Calculated properties

## Sc5Co2Au [No. 69], neutral cobalt monovacancy (V_Co) (site 2 of 2), 32-atom supercell, referenced to the pure elements
DFT (r2SCAN) results
E_form: 0.96 eV

## NaY2AgSe4 [No. 10], neutral silver on the selenium site (Ag_Se) (next to 1 Ag, 2 Na and 3 Y), 32-atom supercell, referenced to the pure elements
DFT (PBEsol) results
E_form: 4.06 eV

## CsAuSe2S [No. 15], neutral selenium monovacancy (V_Se), 30-atom supercell, referenced to the pure elements
DFT (r2SCAN) results
E_form: 0.28 eV

## Pb2SnS2Te [P3m1], neutral S interstitial, 36-atom cell, from the pure elements
hybrid DFT (HSE06) results
remark: doubtful: the cell's symmetry or starting geometry may have kept it from a lower structure
E_form: 0.55 eV

## SrClBr [No. 129], neutral bromine on the chlorine site (Br_Cl), 24-atom supercell, referenced to the pure elements
vdW-DF3-opt1 results
E_form: 0.49 eV

## TaW3S7Se [No. 6], neutral copper interstitial (Cu_i), 24-atom supercell, referenced to the pure elements
rev-vdW-DF2 results
remark: doubtful: it includes the strain energy of another functional's geometry
E_form: 0.08 eV

## CuIrGeS4 [No. 74], neutral sulfur on the iridium site (S_Ir), 28-atom supercell, referenced to the pure elements
DFT (LDA) results
remark: doubtful: it includes the strain energy of another functional's geometry
E_form: 2.89 eV

## Ti3TaGe2Si6 [No. 21], neutral silicon monovacancy (V_Si) (14-fold site), 24-atom supercell, referenced to the pure elements
MACE-MPA-0 (machine-learned potential) results
E_form: 1.81 eV

## Sc4InN3 [No. 194], neutral nitrogen monovacancy (V_N) (site 2 of 2), 48-atom supercell, referenced to the pure elements
DFT (r2SCAN) results
E_form: 4.90 eV

## GaAlSe3, neutral aluminum monovacancy (V_Al) in a sheet, 60-atom supercell, referenced to the pure elements
DFT (PBEsol) results
remark: doubtful: the cell isn't fully relaxed
E_form: 4.87 eV

## Hf12Al3Sn [P4/mmm], neutral Hf vacancy (site 1 of 5), 32-atom cell, from the pure elements
r2SCAN-L results
remark: doubtful: it includes the strain energy of another functional's geometry
E_form: 2.00 eV

## ordered In0.6Al0.4As0.2Sb0.8 [No. 5], neutral aluminum self-interstitial (Al_i), 30-atom supercell, referenced to the pure elements
DFT (PBEsol) results
E_form: 1.99 eV

## GaAl5As4Sb2 [No. 3], neutral gallium self-interstitial (Ga_i), 24-atom supercell, referenced to the pure elements
SevenNet-0 (machine-learned potential) results
E_form: 1.64 eV

## TaSn3S4Se4 [No. 10], neutral selenium monovacancy (V_Se) (next to 1 Sn and 2 Ta), 24-atom supercell, referenced to the pure elements
MACE-MPA-0 (machine-learned potential) results
remark: doubtful: it includes the strain energy of another functional's geometry
E_form: 1.02 eV

## ZrTa2 [No. 227], neutral tantalum monovacancy (V_Ta), 24-atom supercell, Ta-rich conditions
hybrid DFT (HSE06) results
remark: doubtful: it includes the strain energy of another functional's geometry
E_form: 1.08 eV

## InGaAl2P4 [P2221], neutral In vacancy, 32-atom cell, from the pure elements
DFT (PBEsol) results
E_form: 4.08 eV